Calculated properties

* a 4-atom Mn cluster on bare Si(100), with buckled dimers (p(2×2)), lowest form found, unreacted with the surface: rev-vdW-DF2 (remark: the same calculation in r2SCAN+rVV10 missed its lab check; includes a change of depth between the clusters; its magnetic state differs between methods; the flat form isn't level) energy to split into supported clusters of 2 and 2 atoms 0.63 eV